First-principles data

crystal, space group, case, method, remark, result
hexagonal Laves phase ZrAl2, -, -, RPBE, −0.37 eV on another face, adsorption energy of H by RPBE -0.60 eV
YNi5B2, "Immm, no. 71", -, RPBE, -, adsorption energy of H by RPBE -0.61 eV
ZrFe2Si2, "I4/mmm, no. 139", (0 0 1) facet, RPBE, relaxed again to a c axis 11% shorter than its try's, adsorption energy of H by RPBE -0.19 eV; adsorption energy of N by RPBE -0.70 eV; adsorption energy of H less that of N by RPBE 0.51 eV
Pd8Au3, C2/m, (112) surface, RPBE, -, adsorption energy of H by RPBE -0.50 eV; adsorption energy of S by RPBE -1.357 eV; adsorption energy of H less that of S by RPBE 0.86 eV
AgHg2AlTe4, "I-42m, no. 121", (0 0 1) facet, RPBE, relaxed again to a volume 10% larger than its try's, adsorption energy of H by RPBE 1.16 eV
VCu2, Cmme, "(001) surface, slab: large", RPBE, -, adsorption energy of H by RPBE 0.18 eV; adsorption energy of S by RPBE -1.15 eV; adsorption energy of H less that of S by RPBE 1.33 eV
chalcopyrite CdSiAs2, "I-42d, no. 122", (1 1 0) facet, RPBE, -, adsorption energy of H by RPBE 0.08 eV
Co2Ge, Pnma, (210) surface, RPBE, -, adsorption energy of H by RPBE -0.54 eV
Fe7Ge3, "C2/m, no. 12", (1 0 0) facet, RPBE, -, adsorption energy of H by RPBE -0.42 eV; adsorption energy of N by RPBE -0.01 eV; adsorption energy of H less that of N by RPBE -0.416 eV
Pd4Pt4Bi, "I4/mmm, no. 139", (3 0 1) facet, RPBE, -, adsorption energy of H by RPBE -0.55 eV; adsorption energy of CO by RPBE -1.679 eV; adsorption energy of H less that of CO by RPBE 1.13 eV
Bi2SeS2, "Pnma, no. 62", (1 0 0) facet, RPBE, -, adsorption energy of H by RPBE 1.01 eV
In3PTe3, "Pmn2_1, no. 31", (1 1 0) facet, RPBE, relaxed again to a volume 11% larger than its try's, adsorption energy of H by RPBE 0.32 eV